Calculated properties

According to HSE06 ΔSCF on r2SCAN geometries, N on O's site in rhombohedral LaAlO3 (R-3c) (charge +3, atom: N with 2 O at 1.46 to 1.51 Å, 1 Al at 1.83 Å and 2 La at 2.41 to 2.66 Å, part of the defect) (remark: such values missed their lab check) has a N 1s XPS chemical shift vs. N on the O site (q = -1) of 6.93 eV. At the r2SCAN+rVV10//rev-vdW-DF2 level, CH2OH(ads) → CH2(ads) + OH(ads) on RuAl(100) with Al termination (remark: the same calculation in rev-vdW-DF2 missed its lab check) shows a reaction barrier measured from the adsorbed reactant of 0.65 eV. According to r2SCAN+rVV10, Ga-doped polar orthorhombic Hf0.5Zr0.5O2 (Pca2₁) with Ga on 12.5% of cation sites and charge-compensating vacancies on 3.12% of O sites (no applied stress, one SQS realization with cell contents Hf14Zr14Ga4O62) has an average Z*_Born(Ga) of 3.44 e, an average Z*_Born(Hf) of 5.16 e, an average Z*_Born(Zr) of 5.25 e and an average Z*_Born(O) of -2.57 e. According to r²SCAN, a Ga atom (neighbours O at 1.80, 1.81, 1.85, 2.14 and 2.23 Å; nearest metal Ga at 3.05 Å; 2.61 Å from the defect) at interstitial H (charge +1; as a hydroxyl; nearest metals Ga at 2.3 Å, Ga at 2.6 Å, In at 2.8 Å, In at 3.1 Å and In at 3.1 Å) in amorphous InGaZnO4 quenched at 3 K/ps (remark: not checked against measurements; a learned potential made the glass; without the cell's charged background, about 0.2 eV higher per unit of positive charge; with the core hole its sign may differ) has an initial-state Ga 1s core-level binding energy shift relative to the Ga average in the defect-free film of -0.26 eV and an initial-state Ga 1s core-level binding energy shift relative to the same atom in the defect-free structure of 0.30 eV. At the PW6B95-D3(BJ)//ωB97X-D3(BJ) level, gaseous RhOCl(PF3) (remark: the singlet is spin-contaminated, so the true gap may be twice this) shows a singlet–triplet gap (ES − ET) of 25.8 kJ mol⁻¹. According to transition-state theory on optB88-vdW//r2SCAN+rVV10, the reaction SiMe3(OMe) → SiMe3* + OMe* (SiMe3(OMe) = methoxytrimethylsilane) on clean W(110) (A = 1.13 nm², P = 10 Pa) (remark: r2SCAN+rVV10 missed its lab check on sticking probabilities; the product can fall back, so it assumes a further step that takes 1 s; with estimated vibrations) has a log10 of the site-normalised net rate (s⁻¹) at 150 °C, parallel reactions not considered of 0.1, a log10 of the site-normalised net rate (s⁻¹) at 250 °C, parallel reactions not considered of -0.6, a log10 of the site-normalised net rate (s⁻¹) at 350 °C, parallel reactions not considered of -1.3 and a log10 of the site-normalised net rate (s⁻¹) at 450 °C, parallel reactions not considered of -3.0. At the r²SCAN level, an O atom (neighbours Ga at 1.85 Å (which has 4 O), Ga at 1.86 Å (5 O), Ga at 2.11 Å (6 O); 2.23 Å from the defect) at an O vacancy (charge +1; the missing O was bonded to 4 Ga; nearest metals Ga at 1.7 Å, Ga at 2.1 Å, Ga at 2.2 Å, Ga at 2.3 Å and Ga at 3.3 Å) in Ga2O3 in the amorphous phase (remark: not checked against measurements; a learned potential made the glass; this form is never the stable one in HSE06) shows a ¹⁷O isotropic hyperfine coupling constant of -69.0 MHz, a principal ¹⁷O HFCC (smallest in magnitude) of -57.1 MHz, a ¹⁷O HFC tensor principal value of intermediate magnitude of -57.7 MHz and an oxygen-17 principal hyperfine parameter A of largest magnitude of -92.1 MHz. According to RPBE on r2SCAN geometries, Al diffusing by the vacancy mechanism in orthorhombic NiSi (Pnma, no. 62) (Si-site species + V_Si pair, cell setting with b < a < c) (remark: not checked against measurements; an upper bound; activation energies built on it missed their lab check) has an Em along [010] of 1.32 eV, an upper limit on the migration energy for diffusion in all three dimensions of 1.44 eV and an E_saddle,max (solute hops) − E_min (solute–vacancy pair) of 0.52 eV. According to ωB97M-V//r2SCAN+rVV10, the reaction OctPO3H2 → C8H18O3P* + H* (by O-H scission, opening one of the surface's Si-O bonds; OctPO3H2 = octylphosphonic acid) on methyl-functionalized amorphous SiO2 (model of SiOCH) with 2.8 Si-CH3/nm² and 1.4 OH/nm² (surface cell area 2.90 nm²) (remark: not checked against measurements; one patch of a glass that a learned potential made; the slab may have a lower form) has a reaction energy to the adsorbed products relative to the separated reactants (annealed surface) of -0.37 eV. According to optB88-vdW//rev-vdW-DF2, the reaction CH3C(CH2)CH3* → CH3C(CH2)CH2* + H* on Ru(0001) (remark: the same calculation in rev-vdW-DF2 missed its lab check) has a reaction barrier measured from the adsorbed reactant of 0.62 eV and an energy of the activated complex relative to the reactant in the gas phase of -0.73 eV. At the r²SCAN level, the Σ21 (541)[-111] symmetric tilt grain boundary in rock-salt TiN (remark: not checked against measurements) shows a work of separation W_sep to relaxed, clean crystal surfaces of 3.46 J/m² and an energy per unit area to cleave the defect-free crystal along the boundary planes of 5.86 J/m². According to r2SCAN+rVV10, an isolated GaN(11-20) slab of 10 cation planes built from the P6_3mc wurtzite phase (surface loading of 3 HF for every 29 Å² of each face) (remark: not checked against measurements; some molecules are loosely bound and turn easily; sensitive to the arrangement of H) has a cation sublattice layer spacing L1–L2 (L1 at the face with the higher vacuum level E_vac) of 1.610 Å, a cation sublattice layer spacing L2–L3 (L1 at the face with the higher vacuum level E_vac) of 1.588 Å, a cation sublattice layer spacing L3–L4 (L1 at the face with the higher vacuum level E_vac) of 1.591 Å, a cation sublattice layer spacing L4–L5 (L1 at the face with the higher vacuum level E_vac) of 1.586 Å, a cation sublattice layer spacing L5–L6 (L1 at the face with the higher vacuum level E_vac) of 1.602 Å and a cation sublattice layer spacing L6–L7 (L1 at the face with the higher vacuum level E_vac) of 1.567 Å. According to B3LYP-D4/C-PCM, the second transition state in the aqueous cleavage of the Si-O bond of Si(OH)3-OAl(OH)2(H2O) (a cluster model of a silicate of Al) by HF with H3O⁺ (3 further explicit waters, etchant at 1 mol/L, its parts already together, associative path; at this point: H transfer) has a Si(central)–O(leaving) bond length of 1.775 Å and an imaginary frequency magnitude of 614 1/cm. According to LAK on r2SCAN geometries, a Zn atom (bonded to 4 O; 3.68 Å from the defect) at interstitial H (charge -1; as a hydroxyl; nearest metals Zn at 2.5 Å, Zn at 2.6 Å, In at 2.6 Å, In at 2.8 Å and Ga at 2.8 Å) in amorphous In-Ga-Zn-O (In:Ga:Zn = 2:1:1) (remark: such values missed their lab check; a learned potential made the glass; metals trap two of the electrons, and in HSE06 such forms are almost never as stable as charge +1; includes a lasting rearrangement of the glass) has a ⁶⁷Zn NQCC (C_Q) of -14.9 MHz. At the PBEsol ΔSCF on r2SCAN+rVV10 geometries level, a surface Rh atom (bonded to 9 Rh, and to C of the adsorbate; 0.1 Å above the adsorbate-free surface's top heavy atom; one of 3 alike) beside intact adsorbed CO on clean Rh(111) (coverage 1.01 × 10¹⁴ cm⁻²) shows a binding energy of the Rh 3d5/2 photoemission line (zero at the Fermi level, calibrated using one measured line) of 306.87 eV and a Rh 3d5/2 core-level shift with respect to the substrate line of -0.35 eV. At the r²SCAN level, InP (space group F-43m) doped with 3.1×10²⁰ cm⁻³ Cd occupying 1.56% of the In sublattice (periodic dopant array, charge state q = 0, cell fixed to the undoped r2SCAN+rVV10 lattice, no SOC) (remark: not checked against measurements) shows an impurity potential seen by holes 0.16 eV from EV at a crystal momentum transfer of 0.46 Å⁻¹ (rms matrix element × V_cell) of 48 eV Å³. According to scalar-relativistic PBE0, an isolated neutral Ni–Os atom pair (energies in the center-of-mass system, classical scattering by the repulsive branch of the lowest state identified) (remark: not checked against measurements) has a transport cross section at 100 eV of 4.06 Å², a transport cross section at 300 eV of 2.68 Å², a transport cross section at 1000 eV of 1.58 Å² and a transport cross section at 3000 eV of 0.894 Å². According to PBEsol on r2SCAN+rVV10 geometries, a shorted capacitor of polar (Pca21) ZrO2 (001) between Ni-ended NiSi2(001) electrodes (8 cation planes thick, fluorite-type NiSi2 strained to fit the film, abrupt single-domain model, polarization counted from cubic fluorite) (remark: the same calculation in r2SCAN+rVV10 missed its lab check; the electrode is strained by up to 5.8%; includes any change in the interface's bonding) has a change in electron Schottky barrier height on polarization reversal (P away from minus toward the electrode) of -0.15 eV. According to HISS, the vacancy–F complex (V_Si–F_i) in zinc-blende Si0.5Ge0.5 (alloy with ordered site occupancy, spin-only moment 0 μ_B at charge state +1, 1 μ_B at charge state 0) (remark: the same atoms are lower as another defect; such values missed their lab check) has a vertical PL energy, conduction band electron captured by the defect at q = +1 of 0.71 eV, a vertical photoionization energy for electron emission from charge state 0 of 1.08 eV, an Eem^vert (h⁺ capture, initial q = 0) of 0.27 eV and a vertical absorption energy for exciting a valence band electron to the defect at charge +1 of 0.64 eV. According to rev-vdW-DF2//r2SCAN+rVV10, EtSH adsorbed on bare monoclinic HfO2(-111) (coverage 0.76 per nm², reacted: split into C2H5S (on Hf) and H (on O), 1 S-H bond opened) (remark: not checked against measurements; other products may be lower) has a reactive adsorption energy relative to the gas-phase molecule (negative = exothermic) of -1.41 eV. At the r2SCAN+rVV10 level, one HCl molecule in organosilicate glass (SiCOH) with one methyl group to each Si (modelled as Si22C22O33H66) (at one cell's bottleneck, centred 1.66 Å from the nearest atom of the undisturbed glass, closest contact H to H 1.85 Å, at the transition state) (remark: the glass is a bond-switching model; a lower path may be missing) shows a highest harmonic vibrational wavenumber of the guest in the rigid glass of 2890 1/cm, a 2nd highest harmonic eigenfrequency of the guest with the glass immobilised of 180 1/cm, a 3rd highest harmonic frequency of the guest (host atoms fixed) of 170 1/cm, a 4th highest harmonic frequency from the guest-only partial Hessian of 110 1/cm and a 5th highest harmonic frequency from the guest-only partial Hessian of 50 1/cm. According to ωB97M-V/C-PCM//B3LYP-D4, the aqueous cleavage of the Ge-O bond of Ge(OH)3-OSiH3 (a cluster model of SiGe's oxide) by acetic acid (microsolvated by 3 extra waters, 1 mol/L etchant, associative route) (remark: this method missed its lab check; the change with temperature is unreliable) has a lg(k/s⁻¹) per bond from Eyring theory at 80 °C and c(etchant) = 1 mol/L of 0.3. At the ωB97M(2)//PBE0-D3(BJ) level, the gas-phase reaction Al(CH2CHCH2)(CH3)2 → Al(CH2CHCH)(CH3) + CH4 (remark: not checked against measurements) shows a ΔHr(T = 298 K) of 83.5 kJ mol⁻¹. At the LDA level, Y-substituted wurtzite Al0.67Sc0.33N (16.7% cation-site substitution) (film orientation (0001), -2% biaxial strain, Al24Sc16Y8N48 simulation cell, one quasi-random structure) (remark: the same calculation in r2SCAN+rVV10 missed its lab check) shows an ε∞ (E ⊥ c) of 5.87 and an electronic dielectric constant along [0001] of 6.07. According to RPBE-D3//r2SCAN+rVV10, AlMe3 adsorbed on bare Ge(100), with buckled dimers (p(2×2)) (coverage 0.78 per nm², intact) (remark: the same calculation in r2SCAN+rVV10 missed its lab check; counts from the monomer, though the vapour can be largely dimers; at best metastable, as a reacted form is lower in r2SCAN+rVV10) has a ΔE_ads (negative means binding) of -0.46 eV. At the HSE06 level, Re replacing Mg (Re_Mg) in rock-salt MgO (remark: the carriers may be the host's own; a charge may not be stable) shows a most positive stable charge of 4 e. According to RPBE on r2SCAN geometries, Si replacing Al (Si_Al) in hexagonal V2AlC (P6_3/mmc, no. 194) (remark: not checked against measurements) has a solution energy of Si relative to bulk Si and bulk Al of 0.02 eV. According to scalar-relativistic Hartree-Fock, an isolated neutral He–Nb atom pair (lowest electronic state found, relative to the separated-atom limit) (remark: not checked against measurements) has an interaction potential at an internuclear distance of 0.7 Å of 76.07 eV, an interaction potential at an internuclear distance of 0.8 Å of 48.77 eV, an interaction potential at an internuclear distance of 0.9 Å of 32.07 eV, an interaction potential at an internuclear distance of 1 Å of 21.20 eV, an interaction potential at an internuclear distance of 1.1 Å of 13.91 eV and an interaction potential at an internuclear distance of 1.2 Å of 9.010 eV. According to a collision-limit estimate on CCSD(T)//PBE0-D3(BJ), the gas-phase reaction SbH2(NiPr2) → SbH2 + NiPr2 (remark: not checked against measurements) has an upper-limit estimate of log10(k∞ / s⁻¹) at T = 200 °C of -2.9, an upper-limit estimate of log10(k∞ / s⁻¹) at T = 300 °C of 0.9 and an upper-limit estimate of log10(k∞ / s⁻¹) at T = 400 °C of 3.5. According to r2SCAN+rVV10, the etch step (*Si)2(*SiF)SiF + HF(g) → (*Si)2SiF2 + *SiHF (HF breaking the Si-Si dimer bond; doped with P; P in place of a subsurface Si, two bonds from the site) on fluorine-passivated Si(100)-2×1 surface with one fluorine atom on each dimer atom (cell area 1.18 nm²) (remark: a state is metallic, and so sensitive to the k-mesh; for very heavy doping, and the dopant's effect is uncertain by about 0.1 eV) has a μ⊥(products adsorbed) − μ⊥(initial surface) per cell, positive toward the vacuum of 0.11 e Å. At the HSE06 level, wurtzite AlN with Li on 12.5% of the cation sites and Hf on 25% of the cation sites (stress-free, one quasi-random Al30Hf12Li6N48 cell) (remark: the same calculation in r2SCAN+rVV10 missed its lab check) shows an ε∞ (E ⊥ c) of 4.79 and an electronic dielectric constant along [0001] of 5.11. At the LAK + Boltzmann transport with a constant mean free path level, Mo3Sb7 (Im-3m) (r2SCAN structure) (remark: not checked against measurements) shows an orbital magnetoresistance with the field perpendicular to the current (three-axis average, field × mean free path = 100 T nm) of 3.0 %, an orbital magnetoresistance with the field perpendicular to the current (three-axis average, field × mean free path = 1000 T nm) of 63 %, a longitudinal orbital MR (three-axis average, field × mean free path = 100 T nm) of 1.8 % and a longitudinal orbital MR (three-axis average, field × mean free path = 1000 T nm) of 27 %.